DFT results

Crystal; Space group; System; Functional; Remark; Result; lab value
ZrSi2; Cmcm; (110) surface, 10.7 Å film; DFT-LDA; -; work function 3.40 eV; ZrSi2 (Cmcm): work function 3.95 eV
MgZn2-type Be₂Cr; -; (101̄0) facet, 7.3 Å film; vdW-DF-cx; doubtful; density of states within about 0.2 eV of the Fermi level 0.595 states/eV per atom; -